{"compound": "Ni2AgSi", "system": "(110) film, about 8 Å thick (on the ordered crystal's own axes), with Cu for the outermost Ag", "method": "HSE", "density of states within about 0.2 eV of the Fermi energy [states/eV per atom]": 0.262}